Relaxed structures from a DFT study of these cases:
- the reaction Ga* + Hdmae(g) → Ga(dmae)* + H* (on O) (dmae = 2-dimethylaminoethoxide) at a top Ga atom (originally bonded to 3 O) on bare β-Ga2O3(010)
- a top Ga atom (originally bonded to 3 O) carrying 1 dmae (the surface has 1 H on its O atoms; dmae = 2-dimethylaminoethoxide) on bare β-Ga2O3(010)

They can include metastable forms and reference structures, such as a clean host or a free molecule. Learned potentials proposed many of the starting structures, and made any amorphous part.

A slab (C4Ga48H11NO73), relaxed in r2SCAN+rVV10 with the first 40 atoms held:
137
Lattice="11.595 0 0 -2.9132 11.8541 0 0 0 27.5" pbc="T T F"
O 1.456 0.069 6.014
O 7.253 0.069 6.014
O 1.499 3.641 6.036
O 7.296 3.641 6.036
O 4.134 3.983 6
O 9.931 3.983 6
O -1.263 7.878 6
O 4.535 7.878 6
O 1.372 8.219 6.035
O 7.17 8.219 6.035
O 1.416 11.791 6.014
O 7.213 11.791 6.014
Ga 1.415 1.8 6.404
Ga 7.213 1.8 6.404
Ga -0.049 4.481 6.366
Ga 5.748 4.481 6.366
Ga 2.92 7.38 6.366
Ga 8.718 7.38 6.366
Ga 1.456 10.06 6.404
Ga 7.253 10.06 6.404
Ga 4.34 0.983 7.488
Ga 10.137 0.983 7.488
Ga 3.006 4.064 7.471
Ga 8.803 4.064 7.471
Ga -0.135 7.796 7.471
Ga 5.663 7.796 7.471
Ga -1.469 10.877 7.488
Ga 4.329 10.877 7.488
O 0.099 5.854 7.574
O 5.896 5.854 7.574
O 2.772 6.006 7.574
O 8.57 6.006 7.574
O 0.068 2.008 7.723
O 5.866 2.008 7.723
O 2.818 2.07 7.684
O 8.616 2.07 7.684
O 0.053 9.79 7.684
O 5.85 9.79 7.684
O 2.803 9.852 7.722
O 8.6 9.852 7.722
O 4.189 4.091 9.04
O 10.002 4.098 9.049
O -1.324 7.776 9.04
O 1.486 0.006 9.092
O 10.092 0.024 9.115
O 1.546 3.882 9.149
O 7.376 3.894 9.093
O 4.481 7.752 9.088
O 7.095 7.968 9.122
O 1.393 11.841 9.088
O 4.369 11.844 9.106
Ga 7.135 1.898 9.237
Ga 5.818 4.908 9.164
Ga 0.017 4.951 9.206
Ga 2.864 6.909 9.216
Ga 8.644 6.948 9.179
O 1.325 7.976 9.155
Ga 7.326 9.963 9.231
Ga 1.315 1.904 9.28
Ga 1.565 9.946 9.281
Ga 3.019 3.976 10.516
Ga 8.806 4.046 10.51
Ga -0.167 7.874 10.518
Ga 4.323 1.016 10.583
O 2.799 2.071 10.608
O 8.568 2.109 10.628
Ga 5.671 7.812 10.585
O 0.08 9.779 10.634
O 5.895 9.76 10.602
Ga -1.446 10.849 10.597
Ga 4.385 10.844 10.641
Ga 10.088 1.034 10.654
O 5.9 1.952 10.695
O 2.796 5.875 10.733
O 5.837 5.896 10.686
O 0.07 5.98 10.722
O 8.647 5.954 10.702
O 8.546 9.945 10.713
O 0.129 1.858 10.784
O 2.767 9.983 10.784
O 10.05 4.032 12.035
O 7.337 0.085 12.144
O 4.198 3.911 12.098
O 7.288 3.902 12.082
O -1.352 7.934 12.108
O 4.232 0.045 12.201
O 10.03 0.029 12.199
O 1.378 3.779 12.249
Ga 5.732 4.9 12.227
O 4.468 7.709 12.15
O 7.165 7.933 12.178
O -1.374 11.789 12.231
Ga 7.054 1.953 12.295
Ga -0.018 5.008 12.318
Ga 2.89 6.815 12.35
Ga 8.708 6.915 12.297
O 1.502 8.057 12.263
Ga 7.375 9.973 12.267
Ga 1.019 1.811 12.509
Ga 1.813 10.021 12.476
Ga 8.75 4.062 13.338
O 5.827 9.708 13.341
Ga 4.289 1.414 13.408
Ga 2.832 4.035 13.412
Ga 0.024 7.783 13.401
Ga -1.444 10.398 13.411
Ga 5.721 7.882 13.514
O 8.551 2.289 13.672
Ga 4.522 10.932 13.673
Ga 9.879 1.017 13.778
O 5.877 2.02 13.754
O 2.725 2.212 13.812
O 2.946 5.765 13.841
O 8.514 5.808 13.786
O -0.026 6.048 13.807
O 5.988 5.956 13.761
O 0.12 9.606 13.823
O 8.542 9.839 13.768
H 7.002 5.871 13.913
O 2.927 10.172 13.932
O -0.08 1.7 13.971
O 5.794 11.749 14.913
H 7.27 10.338 15.343
N 5.67 8.189 15.623
H 7.781 8.335 15.639
H 4.779 6.291 15.836
H 3.642 7.642 15.833
H 4.356 9.827 15.797
C 6.354 10.727 15.788
H 7.143 6.707 15.92
C 6.996 7.763 16.133
C 5.375 9.585 16.119
C 4.617 7.307 16.185
H 6.595 11.246 16.719
H 7.042 7.92 17.216
H 5.324 9.484 17.21
H 4.648 7.343 17.279

A slab (C4Ga48H11NO73), relaxed in r2SCAN+rVV10 with the first 40 atoms held:
137
Lattice="11.595 0 0 -2.9132 11.8541 0 0 0 27.5" pbc="T T F"
O 1.456 0.069 6.014
O 7.253 0.069 6.014
O 1.499 3.641 6.036
O 7.296 3.641 6.036
O 4.134 3.983 6
O 9.931 3.983 6
O -1.263 7.878 6
O 4.535 7.878 6
O 1.372 8.219 6.035
O 7.17 8.219 6.035
O 1.416 11.791 6.014
O 7.213 11.791 6.014
Ga 1.415 1.8 6.404
Ga 7.213 1.8 6.404
Ga -0.049 4.481 6.366
Ga 5.748 4.481 6.366
Ga 2.92 7.38 6.366
Ga 8.718 7.38 6.366
Ga 1.456 10.06 6.404
Ga 7.253 10.06 6.404
Ga 4.34 0.983 7.488
Ga 10.137 0.983 7.488
Ga 3.006 4.064 7.471
Ga 8.803 4.064 7.471
Ga -0.135 7.796 7.471
Ga 5.663 7.796 7.471
Ga -1.469 10.877 7.488
Ga 4.329 10.877 7.488
O 0.099 5.854 7.574
O 5.896 5.854 7.574
O 2.772 6.006 7.574
O 8.57 6.006 7.574
O 0.068 2.008 7.723
O 5.866 2.008 7.723
O 2.818 2.07 7.684
O 8.616 2.07 7.684
O 0.053 9.79 7.684
O 5.85 9.79 7.684
O 2.803 9.852 7.722
O 8.6 9.852 7.722
O 4.201 4.049 9.038
O 9.99 4.067 9.035
O -1.34 7.8 9.033
O 4.462 7.801 9.015
O 4.285 0.043 9.139
O 10.103 0.026 9.11
O 7.345 3.847 9.137
O 1.577 3.864 9.11
O 1.3 8.008 9.101
O 7.1 7.998 9.125
O -1.443 11.822 9.135
O 4.384 11.835 9.129
Ga 1.349 1.876 9.221
Ga 0.019 4.904 9.179
Ga 5.811 4.902 9.184
Ga 8.653 6.937 9.191
Ga 2.836 6.963 9.172
Ga 1.512 9.994 9.25
Ga 7.343 9.98 9.197
Ga 7.109 1.876 9.281
Ga 3.021 4.039 10.516
Ga 8.808 3.995 10.521
Ga 5.639 7.81 10.471
Ga -0.146 7.867 10.511
Ga 10.134 1.057 10.629
O 8.582 2.057 10.638
O 0.066 9.804 10.625
O 5.864 9.825 10.638
O 0.161 1.895 10.722
O 2.78 2.034 10.696
O 2.857 5.943 10.663
O 5.888 5.934 10.673
O 8.621 5.905 10.683
O 0.037 5.958 10.652
O 2.738 10.043 10.735
O 8.496 9.986 10.735
Ga -1.473 10.829 10.701
Ga 4.332 10.934 10.729
Ga 4.304 0.932 10.76
O 5.946 1.749 10.826
O 1.505 3.936 12.026
O 4.272 4.015 12.014
O 10.064 3.955 12.015
O -1.376 7.904 12.046
O 4.481 7.886 11.984
O 1.415 7.957 12.03
O 7.267 3.838 12.141
O 7.262 8.03 12.131
Ga 7.143 9.997 12.086
O 10.125 0.044 12.218
Ga 1.381 1.96 12.21
Ga -0.023 4.991 12.246
Ga 5.804 4.995 12.3
Ga 2.941 6.909 12.269
Ga 8.72 6.863 12.283
O -1.473 11.819 12.324
Ga 1.825 9.839 12.393
O 1.252 11.811 12.397
O 4.483 11.827 12.392
Ga 6.99 1.893 12.47
Ga 8.744 4.101 13.343
Ga 2.93 4.207 13.314
Ga -0.014 7.718 13.318
Ga 5.784 7.774 13.323
Ga -0.337 11.171 13.61
Ga 10.026 1.136 13.702
O 0.058 2.085 13.687
O 8.612 2.298 13.74
O 2.737 2.422 13.662
O 0.022 5.994 13.748
O 0.243 9.477 13.721
O 3.048 9.632 13.714
O 6.03 9.611 13.658
O 8.691 5.829 13.766
O 2.904 5.916 13.774
O 5.827 6.055 13.771
O 5.862 1.939 13.931
Ga 4.486 10.665 13.865
Ga 4.221 1.316 13.963
H 0.59 1.962 14.485
O 3.244 0.194 15.011
O 10.001 0.027 15.123
H 7.579 1.299 15.731
H 2.443 10.335 15.796
N 4.426 11.085 15.879
H 5.491 0.236 15.985
H 4.461 9.015 16.225
H 6.069 9.784 16.177
C 9.486 0.474 16.349
C 2.994 11.134 16.284
C 7.97 0.498 16.363
C 5.042 9.892 16.514
H 9.82 1.489 16.614
H 6.952 11.665 17.135
H 7.629 0.665 17.393
H 2.935 11.047 17.372
H 5.003 10 17.601

A slab (C4Ga48H11NO73), relaxed in r2SCAN+rVV10 with the first 40 atoms held:
137
Lattice="11.595 0 0 -2.9132 11.8541 0 0 0 27.5" pbc="T T F"
O 1.456 0.069 6.014
O 7.253 0.069 6.014
O 1.499 3.641 6.036
O 7.296 3.641 6.036
O 4.134 3.983 6
O 9.931 3.983 6
O -1.263 7.878 6
O 4.535 7.878 6
O 1.372 8.219 6.035
O 7.17 8.219 6.035
O 1.416 11.791 6.014
O 7.213 11.791 6.014
Ga 1.415 1.8 6.404
Ga 7.213 1.8 6.404
Ga -0.049 4.481 6.366
Ga 5.748 4.481 6.366
Ga 2.92 7.38 6.366
Ga 8.718 7.38 6.366
Ga 1.456 10.06 6.404
Ga 7.253 10.06 6.404
Ga 4.34 0.983 7.488
Ga 10.137 0.983 7.488
Ga 3.006 4.064 7.471
Ga 8.803 4.064 7.471
Ga -0.135 7.796 7.471
Ga 5.663 7.796 7.471
Ga -1.469 10.877 7.488
Ga 4.329 10.877 7.488
O 0.099 5.854 7.574
O 5.896 5.854 7.574
O 2.772 6.006 7.574
O 8.57 6.006 7.574
O 0.068 2.008 7.723
O 5.866 2.008 7.723
O 2.818 2.07 7.684
O 8.616 2.07 7.684
O 0.053 9.79 7.684
O 5.85 9.79 7.684
O 2.803 9.852 7.722
O 8.6 9.852 7.722
O 4.187 4.073 9.047
O 9.989 4.093 9.05
O 4.469 7.768 9.044
O 1.482 0.002 9.096
O 4.291 0.003 9.084
O 10.095 0.02 9.103
O 1.545 3.878 9.135
O 7.359 3.873 9.109
O -1.314 7.788 9.054
O 1.321 7.985 9.137
O 7.092 7.982 9.11
O 4.378 11.822 9.148
Ga 0.01 4.94 9.201
Ga 5.81 4.905 9.173
Ga 2.857 6.92 9.198
Ga 8.654 6.964 9.167
Ga 1.317 1.902 9.267
Ga 7.131 1.872 9.259
Ga 1.559 9.962 9.251
Ga 7.33 9.972 9.252
Ga 3.002 3.986 10.522
Ga 8.782 4.03 10.503
Ga 5.653 7.825 10.515
Ga -0.124 7.878 10.535
Ga 4.313 1.011 10.59
Ga 10.097 1.021 10.638
O 2.786 2.071 10.629
O 0.089 9.807 10.649
Ga -1.468 10.845 10.607
O 8.57 2.088 10.652
O 2.781 5.881 10.7
O 5.819 5.904 10.687
O 0.043 5.972 10.707
O 8.613 5.951 10.681
O 5.886 9.781 10.68
O 8.53 9.946 10.734
O 2.746 10.004 10.736
Ga 4.366 10.875 10.75
O 0.123 1.874 10.762
O 5.931 1.868 10.754
O 10.018 4.082 12.034
O 4.392 7.779 12.006
O 4.2 3.92 12.105
O 7.254 3.887 12.098
O -1.381 7.956 12.089
O 1.371 8.018 12.148
O 7.132 7.962 12.083
O 10.018 0.011 12.176
O 4.208 0.066 12.214
O 1.398 3.824 12.192
Ga 8.681 6.982 12.21
O -1.389 11.793 12.237
Ga 5.726 4.933 12.267
Ga -0.022 5.018 12.309
Ga 2.835 6.866 12.29
Ga 7.296 9.965 12.331
Ga 7.061 1.869 12.383
Ga 1.731 10.012 12.364
O 4.426 11.829 12.355
Ga 1.077 1.843 12.454
Ga 8.711 4.063 13.304
Ga 5.666 7.751 13.332
Ga 4.271 1.459 13.392
Ga 2.826 4.094 13.397
Ga -0.029 7.787 13.41
Ga -1.503 10.396 13.414
Ga 9.943 1.077 13.701
O 8.557 2.315 13.678
O 5.827 9.498 13.716
O 2.879 9.899 13.742
O 5.867 1.988 13.827
O 2.716 2.266 13.799
O 2.864 5.836 13.788
O 8.453 5.857 13.757
O -0.13 6.049 13.802
O 5.96 6.008 13.769
O 0.056 9.594 13.839
O 8.487 9.847 13.778
O -0.054 1.824 13.886
H 7.416 5.934 13.923
Ga 4.463 10.756 13.964
O 6 11.846 14.801
H 3.327 8.705 15.801
H 1.967 10.669 15.79
H 6.774 10.334 15.966
H 5.61 0.413 16.088
N 4.033 10.653 16.113
C 6.357 11.342 16.071
H 5.041 8.812 16.275
C 4.042 9.216 16.445
C 2.698 11.216 16.383
H 10.024 0.127 16.541
C 5.076 11.367 16.878
H 7.672 0.552 16.982
H 3.775 9.072 17.498
H 2.46 11.138 17.451
H 5.194 10.929 17.876

A slab (C4Ga48H11NO73), relaxed in r2SCAN+rVV10 with the first 40 atoms held:
137
Lattice="11.595 0 0 -2.9132 11.8541 0 0 0 27.5" pbc="T T F"
O 1.456 0.069 6.014
O 7.253 0.069 6.014
O 1.499 3.641 6.036
O 7.296 3.641 6.036
O 4.134 3.983 6
O 9.931 3.983 6
O -1.263 7.878 6
O 4.535 7.878 6
O 1.372 8.219 6.035
O 7.17 8.219 6.035
O 1.416 11.791 6.014
O 7.213 11.791 6.014
Ga 1.415 1.8 6.404
Ga 7.213 1.8 6.404
Ga -0.049 4.481 6.366
Ga 5.748 4.481 6.366
Ga 2.92 7.38 6.366
Ga 8.718 7.38 6.366
Ga 1.456 10.06 6.404
Ga 7.253 10.06 6.404
Ga 4.34 0.983 7.488
Ga 10.137 0.983 7.488
Ga 3.006 4.064 7.471
Ga 8.803 4.064 7.471
Ga -0.135 7.796 7.471
Ga 5.663 7.796 7.471
Ga -1.469 10.877 7.488
Ga 4.329 10.877 7.488
O 0.099 5.854 7.574
O 5.896 5.854 7.574
O 2.772 6.006 7.574
O 8.57 6.006 7.574
O 0.068 2.008 7.723
O 5.866 2.008 7.723
O 2.818 2.07 7.684
O 8.616 2.07 7.684
O 0.053 9.79 7.684
O 5.85 9.79 7.684
O 2.803 9.852 7.722
O 8.6 9.852 7.722
O 4.192 4.08 9.038
O -1.32 7.783 9.047
O 4.471 7.771 9.047
O 4.29 0.002 9.084
O 10.098 0.019 9.105
O 1.545 3.878 9.14
O 7.359 3.871 9.107
O 9.982 4.085 9.056
O 1.317 7.982 9.143
O 7.093 7.983 9.109
O 4.378 11.827 9.143
O -1.426 11.851 9.103
Ga 0.001 4.928 9.187
Ga 5.818 4.911 9.177
Ga 2.862 6.924 9.196
Ga 8.645 6.953 9.181
Ga 1.557 9.961 9.244
Ga 1.317 1.897 9.27
Ga 7.127 1.876 9.259
Ga 7.338 9.969 9.255
Ga 3.02 3.99 10.505
Ga 8.766 4.029 10.521
Ga 5.659 7.826 10.526
Ga -0.145 7.873 10.521
Ga 4.316 1.024 10.582
Ga 10.087 1.015 10.644
O 2.79 2.082 10.622
Ga -1.465 10.843 10.619
O 8.555 2.077 10.659
O 2.772 5.886 10.706
O 5.806 5.909 10.686
O 8.619 5.943 10.687
O 0.054 5.962 10.701
O 0.091 9.8 10.66
O 5.9 9.785 10.677
O 8.536 9.945 10.739
O 2.767 9.999 10.708
Ga 4.385 10.885 10.744
O 0.119 1.863 10.762
O 5.926 1.883 10.755
O 10.015 4 12.031
O 4.382 7.83 12.008
O 7.255 3.908 12.094
O 4.191 3.958 12.096
O -1.37 7.874 12.079
O 7.125 7.938 12.083
O 10.013 0.009 12.19
O 4.204 0.056 12.195
O 1.376 3.795 12.22
Ga -0.067 4.948 12.233
O 1.382 8.046 12.179
O -1.38 11.809 12.243
Ga 5.746 4.968 12.295
Ga 2.861 6.894 12.272
Ga 8.648 6.907 12.29
Ga 7.29 9.946 12.332
Ga 1.78 10.029 12.322
O 4.417 11.831 12.349
Ga 7.081 1.89 12.382
Ga 1.046 1.83 12.461
Ga 4.288 1.419 13.402
Ga 2.849 4.05 13.372
Ga 8.683 4.146 13.355
Ga 5.687 7.727 13.356
Ga -0.068 7.883 13.374
Ga -1.532 10.465 13.468
Ga 9.903 1.103 13.692
O 8.547 2.368 13.688
O 5.829 9.496 13.699
O 2.857 9.934 13.748
O 5.873 1.982 13.824
O 2.736 2.243 13.807
O 2.618 5.812 13.775
O 8.763 5.877 13.78
O 5.678 5.993 13.79
O 0.154 6.071 13.784
O 8.489 9.817 13.761
O -0.063 1.79 13.907
O 0.001 9.624 13.922
H 1.186 5.955 13.957
Ga 4.475 10.738 13.966
O 8.871 0.019 14.82
H 1.964 11.005 15.714
H 2.898 8.874 15.857
H 5.835 0.617 16.036
C 8.606 0.499 16.127
H 7.922 1.355 16.087
N 3.978 10.644 16.107
H 4.612 8.644 16.266
C 2.753 11.435 16.331
C 3.721 9.239 16.467
H 9.535 0.821 16.607
H 5.867 10.4 16.946
C 5.108 11.182 16.883
H 2.466 11.395 17.389
H 3.474 9.157 17.533
H 4.792 11.457 17.897

A slab (C4Ga48H11NO73), relaxed in r2SCAN+rVV10 with the first 40 atoms held:
137
Lattice="11.595 0 0 -2.9132 11.8541 0 0 0 27.5" pbc="T T F"
O 1.456 0.069 6.014
O 7.253 0.069 6.014
O 1.499 3.641 6.036
O 7.296 3.641 6.036
O 4.134 3.983 6
O 9.931 3.983 6
O -1.263 7.878 6
O 4.535 7.878 6
O 1.372 8.219 6.035
O 7.17 8.219 6.035
O 1.416 11.791 6.014
O 7.213 11.791 6.014
Ga 1.415 1.8 6.404
Ga 7.213 1.8 6.404
Ga -0.049 4.481 6.366
Ga 5.748 4.481 6.366
Ga 2.92 7.38 6.366
Ga 8.718 7.38 6.366
Ga 1.456 10.06 6.404
Ga 7.253 10.06 6.404
Ga 4.34 0.983 7.488
Ga 10.137 0.983 7.488
Ga 3.006 4.064 7.471
Ga 8.803 4.064 7.471
Ga -0.135 7.796 7.471
Ga 5.663 7.796 7.471
Ga -1.469 10.877 7.488
Ga 4.329 10.877 7.488
O 0.099 5.854 7.574
O 5.896 5.854 7.574
O 2.772 6.006 7.574
O 8.57 6.006 7.574
O 0.068 2.008 7.723
O 5.866 2.008 7.723
O 2.818 2.07 7.684
O 8.616 2.07 7.684
O 0.053 9.79 7.684
O 5.85 9.79 7.684
O 2.803 9.852 7.722
O 8.6 9.852 7.722
O 10.001 4.075 9.037
O -1.338 7.775 9.042
O 4.471 7.788 9.031
O 4.288 0.019 9.112
O 10.092 0.001 9.081
O 1.575 3.878 9.107
O 7.35 3.874 9.147
O 4.199 4.083 9.05
O 1.297 7.984 9.116
O 7.12 7.983 9.139
O -1.418 11.845 9.107
O 4.353 11.846 9.121
Ga 1.327 1.897 9.241
Ga 0.027 4.912 9.184
Ga 5.812 4.936 9.204
Ga 8.649 6.909 9.207
Ga 2.853 6.951 9.176
Ga 1.547 9.969 9.232
Ga 7.112 1.894 9.276
Ga 7.343 9.959 9.269
Ga 3.01 4.038 10.525
Ga 8.839 3.975 10.515
Ga -0.153 7.817 10.508
Ga 5.645 7.884 10.508
Ga 10.11 1.006 10.587
O 8.583 2.073 10.622
O 5.875 9.805 10.613
Ga 4.285 1.005 10.655
O 0.117 1.903 10.719
O 2.764 2.082 10.667
O 0.008 5.911 10.701
O 2.821 5.943 10.678
O 8.616 5.869 10.716
O 5.868 5.978 10.703
O 0.101 9.786 10.653
O 2.734 9.981 10.747
Ga 4.352 10.849 10.662
Ga -1.436 10.868 10.656
O 5.901 1.86 10.775
O 8.53 10.047 10.773
O 4.242 4.029 12.04
O -1.393 7.88 12.008
O 4.427 7.936 12.04
O 1.476 3.915 12.085
O 10.015 3.871 12.118
O 1.396 7.975 12.101
O 1.582 0.028 12.202
O 10.011 0.107 12.237
O 7.266 8.071 12.157
Ga 1.498 9.935 12.229
O 1.32 11.842 12.226
O 7.313 0 12.272
Ga 1.296 1.941 12.305
O 7.154 3.801 12.25
Ga -0.059 4.953 12.313
Ga 5.749 5.041 12.32
Ga 2.915 6.899 12.275
Ga 8.685 6.877 12.302
Ga 6.823 1.881 12.467
Ga 7.58 10.046 12.466
Ga 10.123 1.572 13.344
Ga -0.08 7.731 13.321
Ga 5.795 7.82 13.316
Ga 8.623 4.113 13.398
Ga 2.909 4.179 13.351
O 0.119 9.547 13.648
Ga 4.063 1.093 13.71
O 2.777 2.392 13.707
O 5.953 9.644 13.692
Ga -1.25 10.801 13.723
Ga 4.53 10.775 13.715
O 0.157 1.974 13.796
O 8.543 2.288 13.842
O 8.652 5.842 13.785
O 2.867 5.905 13.788
O -0.034 6.014 13.78
O 5.796 6.102 13.79
O 2.864 9.912 13.779
O 8.721 10.11 13.911
O 5.74 1.66 13.957
O 2.778 0.08 14.848
H 2.237 0.845 15.108
C 2.612 9.522 15.134
H 1.546 9.34 15.261
H 3.156 8.595 15.356
H 6.912 1.311 15.682
N 4.421 11.101 15.748
H 2.374 11.523 15.852
C 3.022 10.666 16.042
H 8.588 0.903 16.105
H 6.395 10.415 16.094
C 7.544 0.629 16.248
H 5.163 9.161 16.201
C 5.385 10.2 16.434
H 2.943 10.391 17.098
H 7.309 0.655 17.316
H 5.298 10.357 17.512

A slab (C4Ga48H11NO73), relaxed in r2SCAN+rVV10 with the first 40 atoms held:
137
Lattice="11.595 0 0 -2.9132 11.8541 0 0 0 27.5" pbc="T T F"
O 1.456 0.069 6.014
O 7.253 0.069 6.014
O 1.499 3.641 6.036
O 7.296 3.641 6.036
O 4.134 3.983 6
O 9.931 3.983 6
O -1.263 7.878 6
O 4.535 7.878 6
O 1.372 8.219 6.035
O 7.17 8.219 6.035
O 1.416 11.791 6.014
O 7.213 11.791 6.014
Ga 1.415 1.8 6.404
Ga 7.213 1.8 6.404
Ga -0.049 4.481 6.366
Ga 5.748 4.481 6.366
Ga 2.92 7.38 6.366
Ga 8.718 7.38 6.366
Ga 1.456 10.06 6.404
Ga 7.253 10.06 6.404
Ga 4.34 0.983 7.488
Ga 10.137 0.983 7.488
Ga 3.006 4.064 7.471
Ga 8.803 4.064 7.471
Ga -0.135 7.796 7.471
Ga 5.663 7.796 7.471
Ga -1.469 10.877 7.488
Ga 4.329 10.877 7.488
O 0.099 5.854 7.574
O 5.896 5.854 7.574
O 2.772 6.006 7.574
O 8.57 6.006 7.574
O 0.068 2.008 7.723
O 5.866 2.008 7.723
O 2.818 2.07 7.684
O 8.616 2.07 7.684
O 0.053 9.79 7.684
O 5.85 9.79 7.684
O 2.803 9.852 7.722
O 8.6 9.852 7.722
O 4.196 4.081 9.046
O 9.993 4.059 9.033
O -1.352 7.79 9.023
O 4.458 7.795 9.03
O 1.499 0.002 9.096
O 4.287 0.025 9.115
O 10.1 0.021 9.119
O 1.56 3.874 9.116
O 7.349 3.858 9.142
O 1.292 7.996 9.116
O 7.104 7.994 9.115
O 4.352 11.817 9.148
Ga 0.009 4.905 9.181
Ga 5.814 4.926 9.197
Ga 2.847 6.948 9.177
Ga 8.629 6.927 9.192
Ga 1.549 9.98 9.186
Ga 1.314 1.9 9.255
Ga 7.135 1.868 9.279
Ga 7.318 9.979 9.266
Ga 3.002 4.027 10.52
Ga 8.821 3.97 10.518
Ga -0.176 7.809 10.475
Ga 5.646 7.886 10.5
O 2.773 2.083 10.647
O 0.062 9.803 10.617
O 5.864 9.796 10.609
Ga 4.303 1.034 10.65
Ga 10.097 0.964 10.695
O 8.582 2.038 10.653
O 0.049 5.936 10.676
O 2.836 5.942 10.68
O 8.639 5.886 10.681
O 5.85 5.979 10.687
O 2.713 9.992 10.725
Ga 4.347 10.842 10.727
Ga -1.466 10.924 10.657
O 0.117 1.846 10.754
O 5.949 1.81 10.798
O 8.545 10.032 10.758
O 4.238 4.006 12.027
O 10.038 3.967 12.048
O -1.328 7.893 12.02
Ga 1.358 9.972 12.048
O 7.211 3.833 12.14
O 1.465 3.916 12.082
O 1.466 8.018 12.104
O 4.46 7.96 12.077
O 7.321 8.002 12.086
O 1.596 0.042 12.224
O 4.253 0.003 12.238
Ga -0.043 4.993 12.3
Ga 5.767 4.993 12.281
Ga 8.761 6.844 12.282
Ga 2.958 6.904 12.267
O 7.069 11.843 12.332
Ga 1.209 1.96 12.361
O 4.331 11.738 12.415
Ga 6.909 1.889 12.482
Ga 7.721 9.923 12.484
Ga 8.674 4.118 13.338
Ga 2.908 4.193 13.338
Ga 5.877 7.729 13.292
Ga 0.004 7.767 13.328
Ga 4.068 1.18 13.685
Ga 10.076 1.31 13.686
O 8.52 2.322 13.726
O 2.73 2.417 13.721
O 6.177 9.484 13.741
O 0.287 9.597 13.653
Ga -1.141 10.816 13.741
O 0.094 1.969 13.841
O 8.691 5.838 13.779
O 2.891 5.916 13.778
O 0.019 6.049 13.774
O 5.817 6.023 13.769
Ga 5.214 10.987 13.817
O 5.717 1.808 13.908
O 8.909 9.968 13.881
H 2.294 11.066 14.66
O 2.817 0.128 14.856
H 2.684 9.346 14.852
O 9.279 0.13 14.976
H 2.253 0.881 15.103
C 2.738 10.33 15.32
N 4.148 10.681 15.545
H 6.626 0.871 15.565
H 4.601 8.656 15.921
C 7.197 0.167 16.182
C 8.668 0.567 16.191
H 8.733 1.653 16.284
H 2.175 10.308 16.256
C 4.797 9.632 16.364
H 5.872 9.79 16.395
H 9.214 0.107 17.018
H 6.787 0.14 17.197
H 4.376 9.652 17.374
